Computed values

DFT-r2SCAN run on gamma-TiCu (P4/nmm, no. 129), (100) surface, terminated by half a layer of TiCu, with TiCu beneath finished: WF = 3.5 eV
DFT-r2SCAN run on Y6Al2O (Fm-3m, no. 225), (111) surface, O-terminated, with Y3Al beneath finished: WF = 3.5 eV
r²SCAN+rVV10 run on Sb2Se (P-3m1, no. 164), (0001) surface, Sb-terminated, with Sb and Sb beneath finished: WF = 4.2 eV
DFT-r2SCAN run on LaCu2Si2 (I4/mmm), (101) surface, ending in Cu over Si finished: WF = 4.8 eV
r²SCAN+U run on Nb9MoO25 (C2, no. 5), (001) surface, O-terminated, with NbO and O beneath finished: WF = 4.5 eV
DFT-r2SCAN run on Ni7PdSi8 (P-1), (010) surface, ending in Si over Ni and Ni finished: WF = 4.9 eV
DFT-r2SCAN run on Ni20AlB14 (Fm-3m, no. 225), (110) surface, terminated by 2 B, with 5 Ni beneath finished: WF = 4.8 eV
DFT-r2SCAN run on PrFe4Sb12 (Im-3), (110) surface, ending in Sb over 2 Sb finished: WF = 4.6 eV
DFT-r2SCAN run on Zr4Al3C6 (P63/mmc, no. 194), (0001) surface, AlC-terminated, with Al beneath finished: WF = 4.5 eV
DFT-r2SCAN run on Ti8ON7 (Fm-3m, no. 225), (100) surface, Ti-terminated, with Ti2N4 beneath finished: WF = 2.6 eV
DFT-r2SCAN run on LaTi2Ir2 (I4/mmm, no. 139), (103) surface, Ti-terminated, with Ir beneath finished: WF = 3.3 eV
DFT-r2SCAN run on ErCuSn (P63/mmc, no. 194), (20-21) surface, terminated by half a layer of Er, with Sn beneath finished: WF = 3.9 eV